C36 ScFe₂ (P6₃/mmc) / r2SCAN / Sc root mean square displacement (1D RMSD) at 0 K: 0.044 Å / Fe root mean square displacement (1D RMSD) at 0 K: 0.041 Å